ordered ReSe0.5Te1.5 (P3m1, no. 156) | rev-vdW-DF2 | heat of formation: 0.2 eV per atom